Relaxed structures from a DFT study of interstitial Ni at the C core of the basal 90° Shockley partial in SiC (P63mc)

They can include metastable forms and reference structures, such as a clean host or a free molecule. Learned potentials proposed many of the starting structures, and made any amorphous part.

The defect in the dipole's cell (C448NiSi448, charge +2), relaxed in r2SCAN:
897
Lattice="19.5304 -20.1947 -1.4829 17.7455 20.1947 1.5496 0 0 12.3107" pbc="T T T"
Si 5.315 -2.243 -0.073
C 19.086 -17.972 -0.018
Si 20.882 -17.346 -0.014
C 20.971 -15.453 0.005
C 15.681 -15.425 -0.005
Si 17.455 -14.801 0.003
Si 22.762 -14.827 0.013
C 17.494 -12.91 0.02
C 22.807 -12.923 0.032
Si 15.733 -12.276 0.02
Si 21.035 -12.288 0.029
C 10.426 -10.407 0.028
C 15.735 -10.399 0.034
C 21.05 -10.394 0.043
Si 13.963 -9.781 0.034
Si 19.271 -9.765 0.042
C 8.648 -7.938 0.016
C 13.946 -7.903 0.049
Si 10.42 -7.348 0.045
C 31.807 -5.322 0.033
Si 6.936 -4.823 -0.01
Si 28.179 -4.586 0.039
C 7.015 -2.933 -0.044
C 33.724 -2.816 0.005
C 28.17 -2.606 0.005
Si 31.96 -2.156 -0.011
Si 13.638 0.22 0.047
Si 26.377 -12.314 0.051
C 26.394 -10.398 0.055
Si 24.614 -9.751 0.052
C 19.254 -7.869 0.055
C 24.615 -7.834 0.063
C 29.969 -7.831 0.054
Si 15.707 -7.275 0.051
Si 21.026 -7.236 0.062
Si 26.397 -7.184 0.066
C 10.42 -5.493 0.07
C 15.668 -5.396 0.066
C 20.979 -5.343 0.078
C 26.385 -5.26 0.078
Si 12.168 -4.855 0.066
Si 17.417 -4.744 0.074
Si 22.747 -4.698 0.086
C 12.158 -2.987 0.09
C 17.326 -2.853 0.087
C 22.64 -2.801 0.11
Si 10.419 -2.426 0.148
Si 15.546 -2.251 0.086
Si 20.816 -2.193 0.101
Si 26.233 -2.082 0.127
C 15.412 -0.357 0.069
C 20.611 -0.307 0.115
Si 18.806 0.317 0.098
Si 24.06 0.372 0.186
C 10.547 -0.565 0.347
C 25.85 -0.224 0.293
C 29.62 -0.198 1.318
Ni 11.598 0.595 1.338
C 7.97 -0.444 1.394
C 2.88 -0.319 1.435
Si 4.688 0.294 1.404
Si 31.407 0.387 1.441
Si 18.232 -17.333 1.523
C 18.318 -15.443 1.54
Si 14.828 -14.774 1.536
Si 20.1 -14.813 1.547
Si 7.766 -7.333 1.549
C 7.78 -5.469 1.538
C 4.416 -2.871 1.476
C 30.992 -2.763 1.538
Si 7.849 -2.344 1.507
Si 2.687 -2.216 1.474
Si 34.657 -2.19 1.538
Si 29.207 -2.057 1.507
C 34.861 -0.295 1.504
Si 36.662 0.332 1.518
C 4.903 2.182 1.461
C 31.58 2.275 1.509
Si 6.734 2.775 1.474
Si 33.353 2.884 1.525
Si 28.163 3.03 1.534
C 6.799 4.678 1.511
C 28.175 4.875 1.546
Si 29.944 5.458 1.546
Si 10.424 10.433 1.545
C 15.794 12.305 1.534
C 21.099 12.29 1.544
Si 17.578 12.929 1.535
Si 22.871 12.899 1.547
Si 12.237 12.968 1.531
C 17.635 14.822 1.517
C 22.91 14.781 1.53
Si 14.092 15.48 1.512
Si 19.424 15.451 1.516
C 19.537 17.348 1.489
Si 17.792 17.993 1.486
C 23.639 -15.471 1.551
C 14.852 -12.893 1.555
C 20.145 -12.915 1.564
C 25.478 -12.944 1.585
Si 13.088 -12.267 1.555
Si 18.378 -12.285 1.562
Si 23.702 -12.295 1.576
C 13.085 -10.402 1.57
C 18.387 -10.398 1.577
C 23.721 -10.391 1.587
Si 11.311 -9.8 1.57
Si 16.614 -9.771 1.577
Si 21.939 -9.758 1.586
Si 27.285 -9.751 1.597
C 11.303 -7.936 1.582
C 16.594 -7.883 1.592
C 21.929 -7.854 1.599
C 27.293 -7.823 1.601
Si 13.061 -7.304 1.594
Si 18.359 -7.252 1.598
Si 23.707 -7.214 1.605
Si 29.076 -7.178 1.591
C 13.037 -5.43 1.616
C 18.31 -5.364 1.614
C 23.67 -5.314 1.621
C 29.09 -5.241 1.578
Si 9.538 -4.88 1.601
Si 14.791 -4.792 1.613
Si 20.068 -4.721 1.62
Si 25.448 -4.652 1.626
Si 30.92 -4.667 1.568
C 9.55 -3.015 1.647
C 14.732 -2.919 1.631
C 19.96 -2.826 1.639
Si 12.967 -2.363 1.632
Si 18.157 -2.213 1.635
C 12.987 -0.539 1.603
C 17.965 -0.325 1.644
Si 16.163 0.294 1.642
C 10.293 2.091 1.629
C 15.949 2.187 1.623
C 21.255 2.228 1.632
C 26.429 2.393 1.635
Si 12.311 2.804 1.623
Si 17.714 2.833 1.62
Si 22.988 2.881 1.636
C 12.208 4.669 1.586
C 17.615 4.72 1.599
C 22.922 4.764 1.606
Si 8.603 5.293 1.558
Si 14.018 5.326 1.588
Si 19.381 5.365 1.599
Si 24.661 5.441 1.595
C 8.625 7.219 1.554
C 13.983 7.229 1.572
C 19.337 7.257 1.581
C 24.641 7.309 1.58
C 29.95 7.325 1.564
Si 12.195 7.86 1.564
Si 17.555 7.877 1.575
Si 22.867 7.903 1.581
Si 28.177 7.931 1.567
C 12.201 9.771 1.55
C 17.546 9.767 1.558
C 22.855 9.775 1.568
Si 15.772 10.403 1.552
Si 21.087 10.403 1.561
Si 26.395 10.391 1.572
C 25.359 -2.749 1.66
Si 23.499 -2.161 1.657
C 23.232 -0.281 1.705
Si 21.435 0.338 1.664
Si 9.616 0.162 1.889
Si 26.626 0.548 1.875
Si 28.827 0.551 2.813
C 6.978 -2.974 3.033
Si 5.279 -2.265 3.024
C 5.43 -0.363 2.978
C 32.226 -0.266 2.992
Si 7.184 0.228 2.952
Si 2.033 0.319 2.991
Si 34.022 0.348 3.037
C 7.585 2.113 3.044
C 2.214 2.21 3.008
C 29.004 2.397 3.048
Si 4.023 2.828 3.011
C 16.881 17.36 3.031
C 19.082 -17.973 3.063
Si 20.879 -17.346 3.068
C 20.969 -15.453 3.084
C 15.68 -15.425 3.072
Si 17.454 -14.802 3.08
Si 22.76 -14.826 3.093
C 17.493 -12.91 3.098
C 22.806 -12.922 3.111
Si 15.732 -12.277 3.097
Si 21.034 -12.288 3.107
Si 26.376 -12.312 3.131
C 10.425 -10.407 3.105
C 15.734 -10.399 3.112
C 21.049 -10.394 3.121
C 26.393 -10.398 3.133
Si 13.963 -9.78 3.113
Si 19.271 -9.765 3.12
Si 24.614 -9.75 3.13
C 8.646 -7.938 3.092
C 13.946 -7.903 3.129
C 19.254 -7.869 3.135
C 24.615 -7.833 3.141
C 29.969 -7.831 3.13
Si 10.416 -7.341 3.116
Si 15.706 -7.272 3.137
Si 21.026 -7.236 3.14
Si 26.397 -7.184 3.143
C 10.405 -5.483 3.136
C 31.807 -5.322 3.11
Si 6.92 -4.846 3.066
Si 12.136 -4.813 3.15
Si 28.178 -4.584 3.114
C 33.724 -2.816 3.082
C 28.168 -2.606 3.08
Si 31.96 -2.156 3.064
C 34.193 2.238 3.062
Si 30.763 2.948 3.053
C 9.494 4.632 3.123
C 14.925 4.694 3.131
C 20.277 4.737 3.142
C 25.544 4.839 3.134
C 30.806 4.819 3.079
Si 5.91 5.337 3.053
Si 11.295 5.294 3.132
Si 16.707 5.347 3.133
Si 22.03 5.387 3.14
Si 27.297 5.477 3.094
C 11.299 7.212 3.105
C 16.665 7.244 3.115
C 21.995 7.272 3.122
C 27.292 7.335 3.104
Si 9.519 7.864 3.095
Si 14.879 7.867 3.11
Si 20.217 7.886 3.117
Si 25.517 7.923 3.115
C 9.531 9.784 3.084
C 14.877 9.765 3.092
C 20.204 9.769 3.101
C 25.509 9.783 3.111
Si 13.1 10.411 3.087
Si 18.434 10.402 3.094
Si 23.736 10.397 3.104
C 13.121 12.323 3.072
C 18.452 12.298 3.077
C 23.739 12.272 3.09
Si 14.914 12.939 3.07
Si 20.228 12.92 3.078
C 14.968 14.836 3.053
C 20.28 14.809 3.06
Si 22.058 15.426 3.06
Si 16.769 15.461 3.052
C 15.663 -5.393 3.158
C 20.977 -5.343 3.157
C 26.384 -5.261 3.155
Si 17.41 -4.74 3.157
Si 22.745 -4.698 3.165
C 12.074 -2.91 3.17
C 17.307 -2.845 3.174
C 22.635 -2.802 3.191
Si 10.293 -2.377 3.234
Si 15.516 -2.243 3.176
Si 20.811 -2.192 3.182
Si 26.231 -2.082 3.201
C 15.303 -0.351 3.192
C 20.599 -0.306 3.199
Si 13.461 0.24 3.23
Si 18.797 0.318 3.185
C 13.217 2.147 3.16
C 18.614 2.21 3.163
C 23.868 2.262 3.18
Si 9.457 2.714 3.18
Si 15.024 2.804 3.151
Si 20.363 2.853 3.165
Si 25.566 2.98 3.166
Si 24.052 0.371 3.255
C 25.841 -0.224 3.362
C 9.653 -0.553 3.615
C 8.158 -0.572 4.291
C 29.613 -0.201 4.387
C 2.857 -0.32 4.543
Si 4.65 0.299 4.534
Si 31.399 0.387 4.51
C 17.973 19.889 4.544
Si 18.228 -17.333 4.602
C 23.636 -15.466 4.634
C 18.315 -15.443 4.618
Si 14.827 -14.774 4.613
Si 20.097 -14.812 4.625
C 14.851 -12.893 4.632
C 20.143 -12.915 4.642
Si 13.087 -12.268 4.632
Si 18.377 -12.285 4.64
C 13.083 -10.402 4.647
Si 11.31 -9.797 4.645
Si 7.763 -7.341 4.627
C 7.772 -5.483 4.617
Si 30.919 -4.667 4.644
C 4.405 -2.882 4.57
C 30.989 -2.764 4.614
Si 7.839 -2.407 4.575
Si 2.679 -2.218 4.564
Si 34.653 -2.19 4.618
Si 29.204 -2.061 4.58
C 34.85 -0.294 4.588
Si 36.656 0.332 4.603
C 4.886 2.188 4.557
C 31.577 2.274 4.585
Si 6.717 2.789 4.579
Si 33.351 2.884 4.6
Si 28.162 3.031 4.601
C 6.792 4.688 4.599
C 28.175 4.875 4.622
Si 29.944 5.458 4.621
C 8.624 7.221 4.636
C 13.985 7.231 4.649
C 29.95 7.325 4.641
Si 12.197 7.859 4.643
Si 28.177 7.93 4.644
C 12.201 9.771 4.627
C 17.546 9.767 4.635
C 22.854 9.773 4.644
Si 10.425 10.433 4.622
Si 15.772 10.403 4.629
Si 21.085 10.4 4.638
Si 26.395 10.392 4.648
C 15.793 12.305 4.612
C 21.094 12.286 4.621
Si 17.578 12.929 4.612
Si 22.865 12.892 4.625
Si 12.237 12.968 4.608
C 17.634 14.822 4.596
C 22.897 14.768 4.609
Si 19.423 15.45 4.596
Si 14.092 15.48 4.589
C 19.535 17.348 4.572
Si 17.79 17.992 4.567
C 25.477 -12.941 4.666
Si 23.701 -12.293 4.655
C 18.387 -10.398 4.655
C 23.72 -10.39 4.665
Si 16.614 -9.77 4.655
Si 21.939 -9.757 4.663
Si 27.286 -9.75 4.674
C 11.299 -7.933 4.654
C 16.594 -7.883 4.672
C 21.93 -7.854 4.677
C 27.294 -7.823 4.679
Si 13.055 -7.295 4.665
Si 18.358 -7.25 4.676
Si 23.707 -7.215 4.682
Si 29.076 -7.178 4.667
C 13.02 -5.417 4.684
C 18.308 -5.361 4.693
C 23.67 -5.314 4.699
C 29.09 -5.242 4.655
Si 9.536 -4.904 4.685
Si 14.76 -4.76 4.69
Si 20.066 -4.72 4.699
Si 25.448 -4.654 4.702
C 9.538 -3.068 4.747
C 14.657 -2.864 4.707
C 19.954 -2.824 4.719
C 25.358 -2.75 4.736
Si 12.866 -2.269 4.726
Si 18.149 -2.208 4.714
Si 23.498 -2.162 4.733
C 17.946 -0.321 4.722
Si 16.133 0.3 4.728
Si 21.434 0.339 4.74
C 10.481 2.098 4.718
C 15.937 2.193 4.696
C 21.256 2.23 4.709
C 26.427 2.396 4.705
Si 12.283 2.765 4.705
Si 17.706 2.835 4.695
Si 22.988 2.884 4.71
C 12.226 4.664 4.665
C 17.613 4.721 4.676
C 22.922 4.765 4.683
Si 8.6 5.297 4.651
Si 14.013 5.325 4.668
Si 19.379 5.366 4.676
Si 24.662 5.44 4.671
C 19.337 7.257 4.658
C 24.642 7.308 4.657
Si 17.555 7.877 4.652
Si 22.867 7.902 4.657
C 12.546 -0.386 4.77
C 23.232 -0.281 4.781
Si 10.655 0.206 4.943
Si 26.616 0.552 4.924
Si 7.431 0.207 5.908
Si 28.813 0.558 5.863
C 5.57 -0.359 6.012
C 19.079 -17.971 6.141
Si 20.875 -17.342 6.147
Si 6.922 -4.855 6.15
C 6.986 -2.986 6.122
Si 5.306 -2.256 6.096
Si 31.949 -2.158 6.143
C 32.193 -0.265 6.078
Si 2.025 0.322 6.084
Si 34.011 0.351 6.121
C 7.654 2.109 6.085
C 2.209 2.213 6.092
C 34.185 2.238 6.141
C 29.002 2.395 6.12
Si 4.019 2.834 6.097
Si 30.761 2.95 6.124
Si 5.908 5.342 6.136
C 13.121 12.324 6.15
Si 14.914 12.94 6.148
C 14.966 14.837 6.132
C 20.276 14.805 6.14
Si 22.054 15.417 6.144
Si 16.768 15.462 6.131
C 16.878 17.361 6.112
C 15.677 -15.424 6.151
C 20.966 -15.45 6.163
Si 17.453 -14.801 6.158
Si 22.757 -14.822 6.172
C 17.492 -12.909 6.176
C 22.804 -12.919 6.189
Si 15.731 -12.276 6.174
Si 21.033 -12.287 6.185
Si 26.379 -12.312 6.208
C 10.426 -10.407 6.182
C 15.732 -10.399 6.189
C 21.049 -10.393 6.198
C 26.395 -10.397 6.211
Si 13.961 -9.778 6.188
Si 19.271 -9.764 6.197
Si 24.615 -9.75 6.207
C 8.645 -7.942 6.17
C 13.942 -7.898 6.201
C 19.255 -7.868 6.211
C 24.615 -7.834 6.218
C 29.969 -7.83 6.208
Si 10.418 -7.349 6.196
Si 15.701 -7.264 6.209
Si 21.026 -7.236 6.217
Si 26.397 -7.185 6.22
C 10.41 -5.498 6.219
C 15.652 -5.379 6.225
C 20.979 -5.343 6.233
C 26.384 -5.262 6.232
C 31.805 -5.32 6.188
Si 12.14 -4.817 6.23
Si 17.402 -4.734 6.231
Si 22.746 -4.698 6.242
Si 28.177 -4.59 6.19
C 17.291 -2.839 6.246
C 33.717 -2.813 6.161
C 28.164 -2.612 6.155
Si 15.494 -2.227 6.248
C 13.24 2.165 6.24
C 18.614 2.213 6.236
Si 9.521 2.696 6.227
Si 15.02 2.814 6.232
Si 20.364 2.854 6.241
Si 25.568 2.982 6.235
C 9.513 4.627 6.197
C 14.932 4.704 6.209
C 20.278 4.739 6.22
C 25.546 4.837 6.213
C 30.805 4.819 6.156
Si 11.31 5.294 6.202
Si 16.709 5.351 6.211
Si 22.031 5.388 6.217
Si 27.299 5.475 6.17
C 11.303 7.215 6.183
C 16.668 7.248 6.193
C 21.995 7.272 6.199
C 27.293 7.333 6.182
Si 9.523 7.865 6.173
Si 14.881 7.869 6.186
Si 20.217 7.886 6.195
Si 25.518 7.922 6.193
C 9.532 9.786 6.162
C 14.877 9.767 6.17
C 20.204 9.768 6.179
C 25.509 9.782 6.188
Si 13.1 10.412 6.164
Si 18.433 10.402 6.172
Si 23.735 10.393 6.182
C 18.45 12.297 6.155
C 23.736 12.266 6.168
Si 20.226 12.917 6.157
C 12.081 -2.93 6.262
C 22.638 -2.801 6.27
Si 10.313 -2.4 6.314
Si 20.813 -2.191 6.258
Si 26.233 -2.094 6.274
C 15.263 -0.339 6.26
C 20.604 -0.305 6.275
Si 13.424 0.273 6.29
Si 18.799 0.321 6.255
Si 24.045 0.377 6.325
C 23.872 2.264 6.257
C 25.85 -0.226 6.426
C 9.886 -0.565 6.611
C 8.294 -0.551 7.318
C 29.521 -0.195 7.478
C 4.422 -2.874 7.644
Si 7.885 -2.386 7.633
Si 2.695 -2.215 7.638
C 2.905 -0.318 7.606
Si 4.733 0.295 7.576
Si 31.389 0.404 7.601
C 4.915 2.187 7.621
Si 6.756 2.772 7.63
Si 17.788 17.992 7.65
C 17.969 19.889 7.63
Si 18.227 -17.331 7.679
C 23.64 -15.468 7.705
C 18.314 -15.442 7.695
Si 14.827 -14.774 7.693
Si 20.097 -14.81 7.703
C 14.85 -12.894 7.71
C 20.143 -12.913 7.72
C 25.478 -12.943 7.739
Si 13.087 -12.268 7.71
Si 18.377 -12.284 7.718
Si 23.702 -12.294 7.731
C 13.084 -10.403 7.723
C 18.386 -10.397 7.732
C 23.721 -10.39 7.743
Si 11.311 -9.8 7.724
Si 16.613 -9.768 7.73
Si 21.939 -9.757 7.74
C 11.301 -7.937 7.735
C 16.593 -7.88 7.744
Si 7.764 -7.343 7.706
Si 13.057 -7.299 7.742
Si 29.076 -7.18 7.745
C 7.778 -5.487 7.697
C 29.089 -5.243 7.733
Si 30.916 -4.666 7.723
C 30.979 -2.756 7.693
Si 34.651 -2.189 7.695
Si 29.184 -2.078 7.665
C 34.85 -0.294 7.662
Si 36.654 0.333 7.681
C 31.566 2.281 7.665
Si 33.349 2.886 7.68
Si 28.17 3.025 7.676
C 6.805 4.68 7.668
C 12.234 4.67 7.745
C 28.175 4.867 7.701
Si 8.613 5.291 7.72
Si 14.02 5.33 7.744
Si 24.663 5.439 7.75
Si 29.944 5.456 7.699
C 8.627 7.22 7.711
C 13.988 7.235 7.727
C 19.339 7.258 7.736
C 24.643 7.307 7.735
C 29.949 7.322 7.718
Si 12.2 7.862 7.719
Si 17.557 7.879 7.73
Si 22.867 7.901 7.736
Si 28.177 7.931 7.721
C 12.202 9.774 7.705
C 17.547 9.769 7.713
C 22.854 9.771 7.723
Si 10.426 10.435 7.699
Si 15.772 10.404 7.706
Si 21.085 10.398 7.716
Si 26.395 10.389 7.727
C 15.793 12.306 7.69
C 21.094 12.284 7.699
Si 17.577 12.928 7.691
Si 22.865 12.888 7.704
Si 12.237 12.969 7.686
C 17.633 14.821 7.675
C 22.898 14.763 7.688
Si 19.422 15.449 7.676
Si 14.09 15.481 7.667
C 19.532 17.346 7.657
Si 27.286 -9.75 7.752
C 21.93 -7.854 7.754
C 27.293 -7.823 7.757
Si 18.358 -7.249 7.75
Si 23.708 -7.215 7.759
C 13.026 -5.425 7.761
C 18.307 -5.361 7.765
C 23.672 -5.313 7.776
Si 9.543 -4.911 7.764
Si 14.763 -4.759 7.767
Si 20.066 -4.72 7.773
Si 25.451 -4.654 7.781
C 9.559 -3.079 7.831
C 14.667 -2.865 7.787
C 19.955 -2.825 7.791
C 25.367 -2.748 7.816
Si 12.883 -2.266 7.804
Si 18.149 -2.208 7.782
Si 23.504 -2.164 7.812
C 17.955 -0.32 7.786
Si 16.146 0.305 7.779
Si 21.443 0.34 7.816
C 10.509 2.089 7.797
C 15.95 2.198 7.77
C 21.26 2.23 7.785
C 26.436 2.387 7.783
Si 12.307 2.77 7.777
Si 17.711 2.838 7.771
Si 22.991 2.886 7.788
C 17.618 4.725 7.753
C 22.924 4.766 7.761
Si 19.381 5.368 7.754
C 12.599 -0.379 7.86
C 23.253 -0.279 7.861
Si 10.719 0.194 8.032
Si 26.562 0.559 7.966
Si 7.502 0.213 8.979
Si 28.894 0.569 9.033
C 5.619 -0.355 9.082
C 32.204 -0.263 9.145
Si 2.046 0.322 9.144
C 19.083 -17.971 9.215
Si 20.88 -17.343 9.218
C 20.969 -15.451 9.238
C 15.679 -15.424 9.229
Si 17.454 -14.8 9.236
Si 22.761 -14.825 9.246
Si 6.936 -4.839 9.224
C 7.019 -2.961 9.193
C 33.717 -2.813 9.238
C 28.173 -2.62 9.241
Si 5.329 -2.249 9.168
Si 31.952 -2.156 9.22
Si 34.015 0.351 9.192
C 7.679 2.111 9.156
C 2.217 2.214 9.161
C 34.185 2.239 9.217
C 28.993 2.396 9.211
Si 4.03 2.831 9.16
Si 30.766 2.954 9.215
C 30.802 4.819 9.236
Si 5.912 5.338 9.204
Si 9.524 7.867 9.247
C 9.533 9.787 9.238
C 14.878 9.769 9.248
Si 13.101 10.413 9.242
C 13.121 12.325 9.228
C 18.452 12.298 9.233
C 23.737 12.265 9.246
Si 14.914 12.94 9.226
Si 20.229 12.918 9.235
C 14.966 14.838 9.209
C 20.281 14.807 9.218
Si 22.061 15.423 9.22
Si 16.767 15.461 9.21
C 16.875 17.36 9.19
C 17.493 -12.909 9.253
C 22.806 -12.921 9.266
Si 15.732 -12.277 9.252
Si 21.034 -12.287 9.262
Si 26.378 -12.312 9.283
C 10.426 -10.407 9.26
C 15.734 -10.4 9.266
C 21.049 -10.393 9.276
C 26.394 -10.397 9.288
Si 13.963 -9.781 9.265
Si 19.271 -9.764 9.274
Si 24.614 -9.75 9.285
C 8.647 -7.94 9.251
C 13.946 -7.905 9.277
C 19.255 -7.868 9.287
C 24.615 -7.834 9.296
C 29.969 -7.83 9.286
Si 10.421 -7.35 9.276
Si 15.704 -7.267 9.284
Si 21.026 -7.236 9.294
Si 26.397 -7.186 9.299
C 10.416 -5.499 9.3
C 15.66 -5.384 9.299
C 20.979 -5.344 9.309
C 26.385 -5.263 9.311
C 31.805 -5.319 9.264
Si 12.15 -4.826 9.304
Si 17.41 -4.737 9.306
Si 22.747 -4.699 9.319
Si 28.18 -4.595 9.272
C 12.104 -2.941 9.337
C 17.309 -2.844 9.32
C 22.64 -2.802 9.344
Si 15.521 -2.23 9.317
Si 20.816 -2.193 9.332
C 15.33 -0.341 9.319
C 20.613 -0.307 9.345
Si 13.523 0.274 9.328
Si 18.812 0.32 9.322
C 13.266 2.167 9.315
C 18.618 2.213 9.313
C 23.878 2.266 9.334
Si 9.545 2.699 9.291
Si 15.037 2.82 9.307
Si 20.366 2.855 9.319
Si 25.576 2.98 9.334
C 9.521 4.63 9.271
C 14.94 4.709 9.288
C 20.279 4.739 9.297
C 25.549 4.835 9.288
Si 11.315 5.298 9.274
Si 16.714 5.354 9.287
Si 22.032 5.388 9.296
Si 27.301 5.475 9.25
C 11.305 7.218 9.26
C 16.67 7.25 9.271
C 21.996 7.272 9.278
C 27.294 7.333 9.258
Si 14.883 7.871 9.264
Si 20.218 7.886 9.273
Si 25.518 7.922 9.271
C 20.205 9.769 9.258
C 25.51 9.781 9.267
Si 18.434 10.403 9.25
Si 23.735 10.392 9.26
Si 10.343 -2.402 9.389
Si 26.255 -2.1 9.356
Si 24.071 0.387 9.407
C 25.938 -0.218 9.517
C 9.95 -0.564 9.701
C 8.349 -0.534 10.429
C 29.611 -0.202 10.566
Si 4.734 0.297 10.633
C 4.426 -2.87 10.711
Si 7.911 -2.367 10.717
Si 2.697 -2.213 10.708
Si 29.206 -2.071 10.745
C 2.907 -0.317 10.672
C 34.855 -0.293 10.734
Si 31.414 0.392 10.683
C 4.914 2.188 10.688
C 31.575 2.277 10.744
Si 6.748 2.776 10.689
C 6.804 4.682 10.738
Si 14.09 15.481 10.744
C 19.537 17.348 10.728
Si 17.793 17.993 10.723
C 17.981 19.89 10.698
Si 18.232 -17.332 10.756
C 23.641 -15.471 10.782
C 18.317 -15.442 10.773
Si 14.828 -14.773 10.771
Si 20.099 -14.812 10.78
C 14.852 -12.893 10.788
C 20.144 -12.915 10.797
C 25.479 -12.945 10.817
Si 13.089 -12.267 10.789
Si 18.378 -12.285 10.796
Si 23.703 -12.296 10.809
C 13.086 -10.402 10.802
C 18.387 -10.398 10.809
C 23.721 -10.391 10.82
Si 11.311 -9.8 10.803
Si 16.614 -9.771 10.808
Si 21.939 -9.758 10.818
Si 27.286 -9.75 10.83
C 11.303 -7.937 10.815
C 16.595 -7.884 10.82
C 21.93 -7.854 10.831
C 27.293 -7.823 10.835
Si 7.767 -7.335 10.784
Si 13.062 -7.309 10.818
Si 18.359 -7.252 10.827
Si 23.708 -7.214 10.838
Si 29.077 -7.18 10.825
C 7.785 -5.472 10.777
C 13.039 -5.439 10.833
C 18.311 -5.364 10.841
C 29.091 -5.244 10.813
Si 9.553 -4.904 10.844
Si 14.778 -4.772 10.842
Si 30.92 -4.668 10.802
C 30.991 -2.763 10.773
Si 34.654 -2.189 10.771
Si 16.198 0.301 10.841
Si 36.66 0.333 10.75
Si 12.322 2.781 10.843
Si 33.352 2.886 10.759
Si 28.161 3.034 10.779
C 12.241 4.675 10.822
C 17.619 4.724 10.832
C 22.924 4.764 10.838
C 28.175 4.875 10.78
Si 8.608 5.302 10.783
Si 14.024 5.333 10.819
Si 19.383 5.368 10.832
Si 24.664 5.439 10.829
Si 29.945 5.459 10.782
C 8.626 7.225 10.784
C 13.99 7.237 10.805
C 19.339 7.258 10.815
C 24.643 7.307 10.812
C 29.95 7.325 10.797
Si 12.2 7.863 10.796
Si 17.557 7.879 10.808
Si 22.868 7.901 10.814
Si 28.177 7.93 10.8
C 12.202 9.774 10.783
C 17.547 9.769 10.792
C 22.855 9.772 10.802
Si 10.425 10.434 10.777
Si 15.772 10.404 10.785
Si 21.086 10.401 10.794
Si 26.395 10.39 10.806
C 15.794 12.306 10.768
C 21.098 12.287 10.777
Si 17.579 12.929 10.768
Si 22.869 12.894 10.781
Si 12.237 12.969 10.764
C 17.635 14.822 10.751
C 22.908 14.772 10.765
Si 19.425 15.451 10.751
C 23.672 -5.313 10.853
Si 20.069 -4.722 10.851
Si 25.45 -4.652 10.859
C 9.585 -3.064 10.915
C 14.703 -2.88 10.858
C 19.964 -2.828 10.867
C 25.367 -2.746 10.889
Si 12.932 -2.289 10.862
Si 18.164 -2.212 10.857
Si 23.506 -2.165 10.887
C 12.752 -0.397 10.865
C 17.988 -0.324 10.857
C 23.262 -0.281 10.93
Si 21.445 0.339 10.889
C 10.535 2.096 10.871
C 15.954 2.193 10.851
C 21.26 2.229 10.862
C 26.432 2.394 10.874
Si 17.717 2.838 10.851
Si 22.992 2.883 10.871
Si 10.94 0.212 11.018
Si 26.642 0.557 11.133
Si 7.451 0.235 12.078
Si 28.836 0.558 12.074
C 5.582 -0.351 12.151
C 32.226 -0.266 12.226
Si 2.039 0.322 12.212
C 7.647 2.126 12.223
C 2.218 2.212 12.236
Si 4.03 2.828 12.233
Si 34.025 0.349 12.271
C 34.192 2.238 12.295
C 29.008 2.401 12.288
Si 9.489 2.729 12.326
Si 30.765 2.952 12.293
C 9.506 4.644 12.332
C 30.807 4.821 12.314
Si 5.913 5.335 12.279
Si 11.302 5.302 12.339
Si 27.297 5.477 12.33
C 11.302 7.217 12.336
C 16.668 7.247 12.349
C 27.292 7.335 12.337
Si 9.52 7.866 12.325
Si 14.881 7.869 12.342
Si 25.518 7.922 12.349
C 9.532 9.786 12.317
C 14.877 9.767 12.327
C 20.205 9.77 12.335
C 25.509 9.783 12.345
Si 13.1 10.412 12.32
Si 18.435 10.403 12.328
Si 23.736 10.396 12.338
C 13.121 12.324 12.305
C 18.453 12.299 12.31
C 23.74 12.271 12.324
Si 14.914 12.94 12.303
Si 20.23 12.92 12.312
C 14.967 14.837 12.286
C 20.283 14.809 12.294
Si 22.063 15.428 12.294
Si 16.768 15.462 12.286
C 16.878 17.36 12.264
C 13.254 2.139 12.398
C 18.616 2.21 12.394
C 23.87 2.261 12.415
Si 15.044 2.812 12.392
Si 20.366 2.852 12.398
Si 25.567 2.98 12.41
C 14.933 4.7 12.367
C 20.279 4.737 12.375
C 25.544 4.838 12.369
Si 16.713 5.35 12.366
Si 22.031 5.387 12.374
C 21.995 7.272 12.355
Si 20.218 7.887 12.351
C 17.978 19.89 13.77
